Calculated properties

At the ωB97X-D3(BJ) level, the vapor-phase ligand metathesis of RhHCl2 with AlH3 giving RhH2Cl and AlH2Cl shows a Rh-Cl distance (reacting bond in the first reactant) of 2.19 Å, a Rh-Cl Mayer bond order (reacting bond in the first reactant) of 1.07, a Hirshfeld charge on the Rh in the first reactant of 0.44 e, a Al-H distance (reacting bond in the second reactant) of 1.59 Å, a Al-H Mayer bond order (reacting bond in the second reactant) of 0.95 and a Hirshfeld charge on the Al in the second reactant of 0.49 e.